Computed values

r2SCAN meta-GGA predicts that YbZnF4 (space group No. 14) has a magnitude of the Yb spin magnetic moment with spin-orbit coupling of 0.38 μB. r2SCAN meta-GGA gives V4Ru5In (space group No. 123) an In 5p electron count per atom (filled states) of 2.2 and an In 5p-band center vs. EF (occupied states) of -4.14 eV. HSE06 hybrid DFT predicts that C5H10Cl3MoO2 (space group No. 2) has a magnitude of the largest Mo magnetic moment within atomic spheres of 0.38 μB. r2SCAN meta-GGA gives CrCoAs (space group No. 189) an unscreened free-carrier plasma energy ħω_p of 2.46 eV, an unscreened plasma energy (minimum over polarisation directions) of 2.15 eV, an energy of the lowest plasmon mode of 20.89 eV, a solar absorptance of an opaque sample of 49 %, a visible light transmission (VLT) through a 10 nm film of 22 % and a width of the hyperbolic region of 0.00 eV. r2SCAN meta-GGA predicts that Sc4RuPd2Sn (space group No. 166) has a resistivity–mean free path product along the worst axis of 31.7 ×10⁻¹⁶ Ω m². HSE06 hybrid DFT predicts that Li8GdO6 (space group No. 148) has a computed single-spin-channel band gap of 7.27 eV. r2SCAN meta-GGA gives Co2PdS4 (space group No. 227) (remark: metallic, and in good metals electrons carry most of the heat) a ratio of bulk to shear moduli (K/G) of 4.47, a compressional wave velocity of 5.57 km s⁻¹, a shear sound velocity of 2.31 km s⁻¹, a vm of 2.62 km s⁻¹, a θ_Debye of 313 K and a κ_min of 0.91 W/(m·K). r2SCAN meta-GGA gives Nb6WIn (space group No. 200) a Fermi-level DOS including spin-orbit effects of 0.64 per eV per atom. r²SCAN+rVV10 predicts that AuTeCl8 (space group P-1) has a V/N of 27.8 Å³ per atom. r2SCAN meta-GGA predicts that Sr4PtO6 (space group No. 167) has an average Sr Bader charge of 1.57 e, an average Pt Bader charge of 1.39 e and an average O Bader charge of -1.28 e. HSE06 hybrid DFT predicts that Ba5Ge2Br2 (space group No. 64) has a computed minimum direct band gap of 0.46 eV and a computed energy gap including spin-orbit interaction of 0.41 eV. r2SCAN meta-GGA gives Pd3CuGa (space group Cmcm) a plasma frequency ωp of 5.49 eV, a r.m.s. Fermi speed of 7.77 ×10⁵ m/s, a figure of merit ρ0λ of 13.6 ×10⁻¹⁶ Ω m², an ωp,min of 5.16 eV, a largest principal value of ωp of 5.86 eV and a best-axis ρλ of 12.4 ×10⁻¹⁶ Ω m².